{"formula": "Co10CrW", "sg": "Cm", "xc": "PET-OMat-S (machine-learned potential)", "enthalpy of formation [eV per atom]": 0.05}
{"formula": "Ge4SSe6Te", "sg": "P3m1", "xc": "r2SCAN+SOC", "DOS within ~0.4 eV of EF [states/eV per atom]": 0.275}
{"formula": "Hf5Fe4Cu", "sg": "P4/mmm", "xc": "HSE", "computed band gap Eg [eV]": 0.00}
{"formula": "HfN2Nb3", "sg": "P4mm", "xc": "HSE", "DOS within ~0.2 eV of EF [states/eV per atom]": 0.499, "modulus of rigidity (Hill average) [GPa]": 118.4, "E_VRH [GPa]": 303.2, "c11 [GPa]": 377.8, "c12 [GPa]": 147.8, "c13 [GPa]": 152.7}
{"formula": "NbPdSi", "sg": "Pnma", "case": "+2% uniaxial strain along [100]", "xc": "WC", "DOS within ~0.4 eV of EF [states/eV per atom]": 0.560}
{"formula": "AsLuSb", "sg": "P4/nmm", "xc": "SevenNet-0 (machine-learned potential)", "lowest Γ-point phonon frequency excluding acoustic modes (imaginary reported as negative) [cm^-1]": -59.32}
{"formula": "ordered WS0.5SeTe0.5", "sg": "P3m1", "xc": "GW (G₀W₀@r2SCAN)", "computed lowest direct bandgap [eV]": 1.373}
{"formula": "ordered Ba0.5Sr0.5Co2P4", "sg": "P4/mmm", "case": "+3% biaxial strain in the (001) plane, other dimensions held", "xc": "PBEsol+DMFT", "largest long-lived d-shell local moment in the paramagnetic state [μB]": 0.217, "max. d-shell μ_inst [μB]": 1.381, "quasiparticle mass enhancement": 1.323}